At the r2SCAN on HSE06 geometries level, substitutional Ag on the Ti site (AgTi) in tetragonal strontium titanium oxide in I4/mcm, tetragonal (charge -1, spin 1, about C1 symmetry, nucleus: Sr with 12 O at 2.60 to 2.98 Å, 3.37 Å from the atom with the most spin, mean of 4 alike) (remark: some of the distortion may be the host's own; the isotropic part lacks core polarization) shows an isotropic HFC of ⁸⁷Sr of 0.95 MHz and a dipolar hyperfine coupling constant T of ⁸⁷Sr (A∥ = a_iso + 2T) of -0.02 MHz.